Calculated properties

A neutral Si-on-Fe antisite in Fe2Co5Si (space group Pbam) (32-atom cell, from the pure elements) was studied in r²SCAN, where its E_f equals -0.63 eV. Within optB86b-vdW, a V_Te^0 center in Hf3S5Te (space group P31m) (54-atom cell, from the pure elements) (remark: doubtful: it includes the strain energy of another functional's geometry) is found to have an E_f of 2.55 eV. A V_Ru^0 center (site 1 of 3) in Ru5CoAl6 (space group P4/mmm) (24-atom cell, from the pure elements) was studied in r²SCAN, where its E_f equals 1.47 eV. A Li_i^0 center in HfVO4 (space group P2/c) (24-atom cell, from the pure elements) was studied in r²SCAN, where its E_f equals -0.52 eV. Within GGA-PBEsol, a V_Co^0 center in Zr2IrCo3 (space group R-3m) (24-atom cell, from the pure elements) is found to have an E_f of 2.32 eV. A V_N^0 center (site 5 of 7) in ScGa3Al3N7 (space group Cm) (42-atom cell, from the pure elements) was studied in r²SCAN+rVV10 (remark: doubtful: it includes the strain energy of another functional's geometry), where its E_f equals 4.38 eV. A V_Sb^0 center (site 3 of 3) in Ga7As4Sb3 (space group Cm) (28-atom cell, from the pure elements) was studied in SCAN (remark: doubtful: it includes the strain energy of another functional's geometry), where its E_f equals 2.92 eV. A v_P^0 center in V3P (space group Pm-3n) (32-atom cell, V-rich) was studied in r²SCAN, where its E_f equals 3.47 eV. A V_Sn^0 center (site 3 of 3) in PbSn5Se6 (space group C2/m) (36-atom cell, from the pure elements) was studied in SevenNet-l3i5 (machine-learned potential), where its E_f equals 0.35 eV. A neutral Nb vacancy in TiNbZn2 (space group P4/mmm) (32-atom cell, from the pure elements) was studied in r²SCAN, where its E_f equals 2.17 eV. Within PET-OMat-S (machine-learned potential), a V_B^0 center (site 1 of 3) in Ti2B3 (space group Cmcm) (50-atom cell, B-rich) is found to have an E_f of 3.12 eV. A V_Sn^0 center in CrSnO4 (space group I-4m2) (30-atom cell, from the pure elements) was studied in GGA-PBEsol, where its E_f equals 4.18 eV. Within SCAN, a Ga_Sb^0 center (site 3 of 4) in InGa6P3Sb4 (space group Cm) (42-atom cell, from the pure elements) (remark: doubtful: it includes the strain energy of another functional's geometry) is found to have an E_f of 0.92 eV. A neutral Cs-on-Ag antisite in Cs2AgAs (space group Cmcm) (32-atom cell, from the pure elements) was studied in r²SCAN, where its E_f equals 1.48 eV. Within GGA-PBEsol, a V_H^0 center (site 1 of 2) in Cs5H4Br (space group C2/m) (30-atom cell, from the pure elements) is found to have an E_f of 0.77 eV. Within GGA-PBEsol, a neutral Zn interstitial in Cd2Zn3S2Te3 (space group R3m) (30-atom cell, from the pure elements) is found to have an E_f of 1.07 eV. Within MS1, a V_In^0 center (site 1 of 4) in In2GaP2As (space group Cm) (36-atom cell, from the pure elements) (remark: doubtful: it includes the strain energy of another functional's geometry) is found to have an E_f of 4.19 eV. A V_Ta^0 center (next to 1 S and 5 Se) in Hf3Ta2S2Se8 (space group Cm) (30-atom cell, from the pure elements) was studied in HSE06+D3(BJ) (remark: doubtful: it includes the strain energy of another functional's geometry), where its E_f equals 3.90 eV. A V_In^0 center in Nb4InSiC2 (space group P-6m2) (32-atom cell, from the pure elements) was studied in r²SCAN, where its E_f equals 2.38 eV. A Sr_i^0 center in Sr2MgIn7 (space group P-4m2) (40-atom cell, from the pure elements) was studied in r²SCAN+D3(BJ)-ATM+SOC (remark: doubtful: it includes the strain energy of another functional's geometry), where its E_f equals 1.78 eV. A Ru_Pt^0 center in Ru5Pt (space group P-62m) (36-atom cell, Ru-rich) was studied in HSE (remark: doubtful: it includes the strain energy of another functional's geometry), where its E_f equals -0.07 eV. A K_Sr^0 center (site 2 of 2) in KSr2InBr6 (space group R3) (30-atom cell, from the pure elements) was studied in vdW-DF-cx (remark: doubtful: it includes the strain energy of another functional's geometry), where its E_f equals 2.71 eV. A Ti_i^0 center in Ti2Se3 (space group P2_1/m) (30-atom cell, Se-rich) was studied in r²SCAN+rVV10 (remark: doubtful: it includes the strain energy of another functional's geometry), where its E_f equals 2.54 eV. A neutral O interstitial in RhCu4 (space group I4/m) (30-atom cell, Rh-rich) was studied in BEEF-vdW (remark: doubtful: it includes the strain energy of another functional's geometry), where its E_f equals 1.14 eV. Within optB88-vdW, a V_Hg^0 center (site 2 of 2) in Cd4Hg2Se3Te3 (space group Pm) (24-atom cell, from the pure elements) (remark: doubtful: it includes the strain energy of another functional's geometry) is found to have an E_f of 1.06 eV. A V_Ag^0 center (site 1 of 3) in MgAg3 (space group C2/m) (32-atom cell, Ag-rich) was studied in HSE (remark: doubtful: it includes the strain energy of another functional's geometry), where its E_f equals 0.84 eV. Within optB88-vdW, a neutral Ta vacancy in Ta4Nb (space group I4/m) (25-atom cell, Nb-rich) (remark: doubtful: it includes the strain energy of another functional's geometry) is found to have an E_f of 2.99 eV. A Rh_i^0 center in Mg2RhGa (space group P6_3/mmc) (32-atom cell, from the pure elements) was studied in r²SCAN+SOC (remark: doubtful: it includes the strain energy of another functional's geometry), where its E_f equals -1.56 eV. A V_Se^0 center (site 3 of 3) in Ca4MgSe5 (space group R-3m) (40-atom cell, from the pure elements) was studied in GGA-PBEsol, where its E_f equals 4.26 eV. Within SevenNet-l3i5 (machine-learned potential), a V_Ag^0 center in Li2CaAg2As2 (space group R-3m) (28-atom cell, from the pure elements) is found to have an E_f of 0.56 eV. A neutral Se vacancy (site 3 of 5) in a sheet of Pt4S3Se5 (36-atom cell, from the pure elements) was studied in r²SCAN, where its E_f equals 2.11 eV. A V_As^0 center (4-fold site) in KMg2Cd2As3 (space group R-3m) (32-atom cell, from the pure elements) was studied in r²SCAN, where its E_f equals 2.55 eV.